barium ruthenium cadmium nitride Ba2RuCdN (space group P4/mmm, No. 123), with the lattice vectors of Ba2RuZnN by HSE -> density of states within about 0.2 eV of the Fermi level 0.463 states/eV per atom, shear modulus (Hill average) 31.56 GPa, Young's modulus (Hill average) 81.61 GPa, elastic constant C11 108.0 GPa, elastic constant C12 13.88 GPa, elastic constant C13 32.34 GPa